{"formula": "Bi2MgInO6", "sg": "R3", "xc": "r2SCAN", "field gradient Vzz (Mg) [×10²¹ V/m²]": 0.67, "field gradient's asymmetry (Mg)": 0.00, "quadrupole coupling size (Mg) [MHz]": 3.23, "highest NQR line (Mg) [MHz]": 0.968, "field gradient Vzz (In) [×10²¹ V/m²]": 3.32, "field gradient's asymmetry (In)": 0.00}
{"formula": "La4Ru2Zn", "sg": "R-3m", "xc": "r2SCAN", "field gradient Vzz (Ru) [×10²¹ V/m²]": -12.2, "field gradient's asymmetry (Ru)": 0.00, "quadrupole coupling size (Ru) [MHz]": 136, "highest NQR line (Ru) [MHz]": 40.7, "field gradient Vzz (Zn) [×10²¹ V/m²]": -10.2, "field gradient's asymmetry (Zn)": 0.00}